DFT results

Crystal & Case & Method & Remark & Result \\
\hline
reaction Ru(Me-amd)2(CO)2(g) + 2/5 (CH3)3CNH2(g) → Ru(s) + 16/5 CH3NHCHCH2(g) + 2 CO(g) + 3/5 N2(g) & Me-amd: N,N'-dimethylacetamidinate & optB88-vdW//rev-vdW-DF2 & this method missed its lab check, putting depositions too far uphill & ΔG at 300 °C with each gas at 1 bar -0.19 eV \\
reaction 1/2 [RhCl(CO)2]2(g) + HCHO(g) → Rh(s) + 3 CO(g) + 1/2 H2(g) + HCl(g) & - & RPBE//rev-vdW-DF2 & this method missed its lab check, putting depositions too far uphill & ΔG at 200 °C with each gas at 1 bar -0.18 eV \\